crystal  symmetry  case  functional  result
Ba4B2N4O  Cmce  Sr substituting for Ba (10-fold site), 1 in 16  HSE06  calculated largest Eg near the Fermi energy 3.990 eV; calculated occupied-unoccupied gap 3.990 eV
cubic silver tetracyanoborate  #215  zinc on the boron site, 1/4 substitution  DD-RSH-CAM  calculated largest Eg near the Fermi energy 5.318 eV; calculated occupied-unoccupied gap 2.628 eV; total spin magnetic moment of the cell 1 μ_B; largest local spin magnetic moment μ_spin 0.736 μ_B